First-principles data

Crystal & System & Method & Remark & Penetration barrier through the adlayer, relative to the gas-phase molecule [eV] \\
\hline
Ir(MeCp)(chd) adsorbed on Ir(211) precovered with 7.7 NH per nm² & 1.82 nm² cell, chd: 1,3-cyclohexadiene & optB88-vdW//rev-vdW-DF2 & a rough estimate, and no saddle; the path's top lies elsewhere & 0.86 \\
Al(CH3)3/Al3Ti(110) (Al termination, CH3CH(CH3)O precoverage 3.6 nm⁻²) & 1.4 nm² cell & optB88-vdW//rev-vdW-DF2 & a rough estimate, and no saddle & 0.01 \\
Al(CH3)3 adsorbed on Rh(211) with a precoverage of 7.5 CH3 nm⁻² & 1.07 nm² cell & r2SCAN+rVV10//rev-vdW-DF2 & the slab's lower magnetic state isn't used; a rough estimate, and no saddle & 0.24 \\
SiH3N(CH3)2 adsorbed on Si-terminated TaSi2(10-12) precovered with 7.9 Br per nm² & 1.53 nm² cell & optB88-vdW//rev-vdW-DF2 & the layer has a lower arrangement that the search missed; may include a further rebuilding of the surface; a rough estimate, and no saddle; the path's top lies elsewhere & 1.04 \\